Calculated properties

bare MgO(100), ligand transfer O* + NbCl5 → O-NbCl4* + Cl*, which hands Cl to a top Mg atom (originally bonded to 5 O), 1.41 nm² cell by r²SCAN+rVV10 (remark: not checked against measurements; a higher saddle may lie on the way; the ligand ends on another atom; the saddle may be that of another motion) => ΔE‡ relative to the adsorbed state 1.49 eV, ΔETS (relative to the separated reactants) -1.20 eV, reverse reaction barrier 0.19 eV
ordered Mg0.5Zn0.5Se (P-4m2, tetragonal), silicon-on-magnesium substitution (Si_Mg), ordered alloy by G0W0@r²SCAN + r²SCAN+rVV10 relaxation energies (remark: the host's gap may be too narrow; not converged with the cell's size; not checked against measurements) => (0/2+) transition level above the valence band 2.29 eV
Co_2/SiO2(101) (α-cristobalite, 2.4 OSiMe3 nm⁻², 2.4 OH nm⁻²), most stable cluster geometry obtained, surface reaction not included by HSE06+D3(BJ)//r²SCAN+rVV10 (remark: the same calculation in r2SCAN+rVV10 missed its lab check; may include a change of the surface itself; an atom lies within the surface; rests on an intact structure that is metastable against reacting with the surface) => binding energy per atom relative to isolated adatoms (positive = bound) 0.64 eV, energy to remove one atom from the cluster as an isolated adatom 1.27 eV
gaseous WH2Cl, name: chlorodihydridotungsten by G0W0@ωB97X-D3(BJ)//ωB97X-D3(BJ) (remark: not checked against measurements) => negative of the energy of occupied level 7 relative to vacuum, counted from the highest, degenerate levels grouped 12.4 eV, negative of the energy of occupied level 8 relative to vacuum, counted from the highest, degenerate levels grouped 12.5 eV, negative of the energy of occupied level 9 relative to vacuum, counted from the highest, degenerate levels grouped 12.8 eV, negative of the energy of occupied level 10 relative to vacuum, counted from the highest, degenerate levels grouped 13.8 eV, negative of the energy of occupied level 11 relative to vacuum, counted from the highest, degenerate levels grouped 24.8 eV
reaction Ti(CH3)2Cp2* → Ti(cyclo[CCHCHCHCH])(CH3)2(Cp)* + H* on Si/Ti-terminated Ti5Si3(0001) by optB88-vdW//rev-vdW-DF2 (remark: this method puts whole depositions too far uphill; the program warned about an electronic state; an adsorbate's ring lies on the surface, and has nearly left its metal) => reaction energy for separately adsorbed reactants and products -1.44 eV
Ge(100)-(2×1), with one SH and one H on each dimer, and every SH on the same side of the row, surface S atom (bonded to H and Ge, and to Hf of the adsorbate; level with the adsorbate-free surface's top heavy atom) beside the adsorbed product of the step S-H* + HfCl4 → S-HfCl3* + HCl, coverage 0.78 per nm² by PBEsol ΔSCF on r²SCAN+rVV10 geometries (remark: its lab check passed, but had no case like this; the product may have lower forms) => S 2p3/2 binding energy (referenced to the vacuum level of the adsorbate-free surface, calibrated to one measured line) 167.89 eV
amorphous In-Ga-O with In:Ga = 3:1, O atom (neighbours Ga at 1.91 Å (which has 4 O), In at 2.21 Å (6 O), In at 2.21 Å (5 O), In at 2.25 Å (5 O)), melt-quench model no. 8, without defects, 1 eV smearing, energy calibration from the experimental ZnO peak position by LAK with a full core hole on r²SCAN geometries (remark: such values missed their lab check; a learned potential made the glass) => X-ray absorption onset E_onset at the O K edge (0.25 Mb criterion) 531.86 eV, O K-edge XAS intensity-weighted average energy (IWAE, 528–548 eV) 538.49 eV, O K-edge XAS peak position (1st of 2 peaks) 534.6 eV, O K-edge XAS peak position (peak 2 of 2) 538.7 eV
amorphous In-Ga-O with In:Ga = 1:5, In atom (bonded to 5 O and 1 H; to 6 O without the defect; 2.16 Å from the defect) at an O vacancy holding one H (charge +1; as H on metal; the missing O was bonded to 1 In and 2 Ga; nearest metals Ga at 1.9 Å, Ga at 2.1 Å, In at 2.2 Å, Ga at 3.6 Å and Ga at 3.6 Å) by LAK on r²SCAN geometries (remark: such values missed their lab check, which had only other elements; a learned potential made the glass; the sign means little, as η is near 1) => quadrupole coupling constant C_Q of ¹¹⁵In -136 MHz